Simulation summary

AgBa2O6Sb [#87], (100) surface plane, slab thickness = 11.2 Å; HSE03 (remark: doubtful: it includes the strain energy of another functional's geometry); surface energy: 0.92 J/m2
InN6Sc2Y3 [#12], (100) surface plane, slab thickness = 10.0 Å; PET-OMat-S (machine-learned potential); surface energy: 2.18 J/m2
Au3Pt [#47], (110) surface plane, slab thickness = 7.0 Å; PET-OMat-S (machine-learned potential); surface energy: 0.91 J/m2
CrH6K3 [#225], (110) surface plane, slab thickness = 5.9 Å; BLYP (remark: doubtful: it includes the strain energy of another functional's geometry); surface energy: 0.30 J/m2
Pb5SSe2Te2 [#107], (110) surface plane, slab thickness = 8.8 Å; GAM (remark: doubtful: it includes the strain energy of another functional's geometry); surface energy: 0.09 J/m2
PdSe2Sn [#166], (11-20) surface plane, slab thickness = 3.9 Å; r2SCAN; surface energy: 0.29 J/m2
AlGa4InSb6 [#8], (010) surface plane, slab thickness = 6.5 Å; HISS+SOC (remark: doubtful: it includes the strain energy of another functional's geometry); surface energy: 0.52 J/m2
Cd2Zn3Se2Te3 [Cm], (010) surface, 8.6 Å film; PET-OMat-S (machine-learned potential); surface energy: 0.23 J/m2
gallium niobate (GaNbO4) [#109], (110) surface plane, slab thickness = 9.3 Å; r2SCAN+rVV10; surface energy: 1.20 J/m2
RuAl12 [Im-3], (001) surface, 3.7 Å film; PBEsol; surface energy: 1.28 J/m2
Mo2TaTi [#63], (001) surface plane, slab thickness = 6.7 Å; HSE12 (remark: doubtful: it includes the strain energy of another functional's geometry); surface energy: 2.64 J/m2
Mn3Sn [#194], (0001) surface plane, slab thickness = 8.5 Å; r2SCAN (remark: doubtful: it includes the strain energy of another functional's geometry); surface energy: 0.94 J/m2
AgSnY [#186], (10-10) surface plane, slab thickness = 16.2 Å; r2SCAN-L (remark: doubtful: it includes the strain energy of another functional's geometry); surface energy: 1.24 J/m2
Co3Si [#59], (100) surface plane, slab thickness = 4.0 Å; PBEsol; surface energy: 2.20 J/m2
Ga3In2NiY3 [#189], (10-10) surface plane, slab thickness = 12.3 Å; HSE06 (remark: doubtful: it includes the strain energy of another functional's geometry); surface energy: 1.00 J/m2
magnesium tin nitride (MgSnN2) [#122], (110) surface plane, slab thickness = 8.5 Å; MS1 (remark: doubtful: it includes the strain energy of another functional's geometry); surface energy: 1.71 J/m2